Calculated properties

When wurtzite-derived MoZn3N4 is calculated with DFT-HSE06, the calculated direct band gap is 3.68 eV, the ρ is 5.93 g/cm3 and the energy relative to competing phases is -69 meV/atom.
We ran r2SCAN+D4 on SbAsSe3 (P21/c) and found that its calculated E_g (freestanding monolayer) is 1.97 eV.
We ran DFT-HSE06 on beta-SnSe (Cmcm) and found that its calculated band gap is 0.48 eV. As measured, SnSe (phase not stated) has a band gap of 0.9 eV (indirect, bulk).
When the (10-1) Zr5N6 surface (C2/m) is calculated with DFT-r2SCAN, the E_surf is 1.32 J m⁻².